DFT results

Compound; Symmetry; Method; Remark; Calculated bandgap energy [eV]
ZrGeSi4N8; No. 6; GLLB-SC; -; 4.39
Pb2Bi2Te5; No. 160; PBEsol0; doubtful: the step to a band edge, which was taken from another method's bands, may not hold here; 0.55